Computed values

Compound; System; Theory; Remark; Result
O dangling bond with three Hf back bonds close to the interface of amorphous HfO₂ on monolayer MoS₂; depth in a-HfO₂ = 1.5 Å, relative to interface 2; TASK; "one site in one model; a metastable level in HSE06; the same calculation in HSE06 missed its lab check"; CTL (0/-1) referenced to the VBM of single-layer MoS₂ 0.12 eV
S vacancy near the a-Al₂O₃/monolayer-MoS₂ interface; 1.5 Å into the 2D MoS₂ monolayer from interface 2, 3 Mo nearest neighbours; HSE06+D3(BJ); "one site in one model; a nearby site is lower; a lower state of another sort isn't counted; a broken-symmetry spin state; this method missed its lab check"; "CTL (0/-1) referenced to the VBM of single-layer MoS₂ 1.44 eV; transition level below conduction band of monolayer MoS2 (0/-1) 0.68 eV; trap energy ET − EV for the 0/-1 transition, with respect to the a-Al₂O₃ valence band 2.58 eV; depth of the (0/-1) defect level below the conduction band edge of amorphous Al₂O₃ 2.86 eV; CTL (-1/-2) referenced to the VBM of single-layer MoS₂ 2.10 eV; transition level below conduction band of monolayer MoS2 (-1/-2) 0.02 eV"